With LAK on r²SCAN geometries, we obtain for Cl-doped wurtzite CdSe (P6₃mc) with Cl on 1.39% of the Se sites (2.4×10²⁰ cm⁻³) (periodic array of neutral dopants, at the undoped r2SCAN+rVV10 lattice, no spin-orbit coupling) (remark: the same calculation in HSE06 missed its lab check) a conductivity effective mass along c (pristine host, rigid-band model, same electron density) of 0.252 mₑ and a conductivity effective mass perpendicular to c (pristine host, rigid-band model, same electron density) of 0.278 mₑ.